crystal	symmetry	system	theory	remark	result	expt.
Ga3NO3	R-3m	-1% uniaxial strain along [11-20]	GFN1-xTB (tight binding)	-	atomic volume 11.3 Å³ per atom	-
cubic Eu₃FeO	Pm-3m	-3% biaxial (110) strain at constant perpendicular cell length	PBE	-	total magnetic moment per atom 4.70 μ_B/atom	-
rhombohedral ZrMoN₂	R-3m	-	PBE	-	cell parameter a 3.198 Å; lattice parameter c 15.04 Å; density ρ 8.049 g/cm3; mean nearest-neighbor separation 2.228 Å	-
tetragonal CsNiFeAs₂	I-4m2	-	PET-OMat-S (machine-learned potential)	without LO-TO splitting	highest phonon wavenumber at q = 0 (without LO–TO splitting) 285 cm⁻¹	-
Zn₃Pb₂SiCl₁₈	-	2D sheet	HSE06@PBE	-	theoretical min. direct gap 2.764 eV	-
cubic LaAlO3	Pm-3m	+0.75% biaxial strain in the (001) plane	LDA	-	density ρ 6.687 g/cm3; mean nearest-neighbor separation 2.031 Å; minimum first-shell coordination distance d_min of La 2.652 Å; longest La–neighbour distance in the first coordination sphere 2.669 Å; lattice strain Δd/d_0 of the (001) planes -0.528 %	unstrained LaAlO3 (pseudocubic perovskite, R-3c): density 6.51 g/cm³ (single crystal, 298 K)
orthorhombic PtNi₂Al₃	Fmm2	uniaxial strain ∥ [100]: +1.2%	EAM (force field)	-	E_strain 0.736 meV per atom; tension-positive uniaxial stress 1.318 GPa	-
trigonal SnSi₅C₆	P3m1	(0001) biaxial strain, ε = -1.2%	PBE	-	lattice strain Δd/d_0 of the (0001) planes 0.280 %	-
Li3NbS4	P-43m	+2.25% biaxial strain in the (001) plane	r2SCAN	-	atomic volume 29.2 Å³ per atom	-
tetragonal Ba₂TiNbO₆	P4/mmm	(001) biaxial strain, ε = -1%	optB88-vdW	-	N(E) within ~0.2 eV of E_F 0.211 states/eV per atom; E_strain 3.437 meV per atom; average in-plane normal stress (+ tensile, − compressive) -3.738 GPa	-
rhombohedral AgAlTe₂	R3m	constrained to the AgGaTe₂ lattice	rev-vdW-DF2	-	N(E) within ~0.2 eV of E_F 0.411 states/eV per atom; ⟨v_F⟩ 6.123 10⁵ m/s	-
rhombohedral PdMg	R-3m	-	r2SCAN	-	N(E) within ~0.2 eV of E_F 0.349 states/eV per atom; E − E(CsCl-type) 222.3 meV per atom	-
Nb2S3Se	P3m1	at 1.5 GPa	GFN1-xTB (tight binding)	-	theoretical electronic band gap 0.00 eV	-
NbTiSiGe	Pmmm	at 5 GPa	r2SCAN	-	theoretical electronic band gap 0.00 eV	-
monoclinic Mn₂S₃O₈	C2/c	-	PBE+U	-	atomic volume 16.7 Å³ per atom	-
rhombohedral Sb	R-3m	-1% biaxial strain in the (10-10) plane	r2SCAN	doubtful	N(E) within ~0.2 eV of E_F 0.056 states/eV per atom	-
rhombohedral PbSnPAs	R3m	constrained to the PbSnPSb lattice	revPBE+D3(BJ)	without LO-TO splitting	highest phonon wavenumber at q = 0 (without LO–TO splitting) 352 cm⁻¹	-
WMo2VSO7	Cm	-	PBE+D3(BJ)	-	cell parameter a 21.49 Å; lattice parameter b 2.846 Å; lattice parameter c 4.905 Å; density ρ 6.482 g/cm3; mean nearest-neighbor separation 2.031 Å; interaxial angle β in the conventional cell 102.9 deg	-
monoclinic PtNiGeSi	P2₁/m	-	PBEsol	-	N(E) within ~0.2 eV of E_F 0.365 states/eV per atom	-
tetragonal LaTiO₂S	P4/mmm	-	WC	-	N(E) within ~0.2 eV of E_F 0.385 states/eV per atom	-
Cu	-	uniaxial strain ∥ [110]: -0.8%	PBE	-	N(E) within ~0.2 eV of E_F 0.297 states/eV per atom; ⟨v_F⟩ 10.92 10⁵ m/s; E_strain 0.368 meV per atom; tension-positive uniaxial stress -1.210 GPa	-
monoclinic PtNi₃GeSi₃	Pm	shear strain of +4.5% between the [010] and [100] directions	LDA	-	mean nearest-neighbor separation 2.294 Å; minimum first-shell coordination distance d_min of Pt 2.353 Å; longest Pt–neighbour distance in the first coordination sphere 2.784 Å	-
2H-WSe₂	-	(0001) biaxial strain, ε = -0.5%	PBE+D3(BJ)	-	frequency of the lowest Γ-point optical mode (negative values denote imaginary frequencies) 27.12 cm⁻¹; mean clamped-ion dielectric constant 13.07; direction-averaged n(0) 3.615	unstrained WSe2 (P63/mmc): refractive index 4.5 (at 589 nm, only one index listed)
KMnP	P4/nmm	at 4 GPa	PBE	not the ground state	(V − V_0)/V_0 -25.18 %	-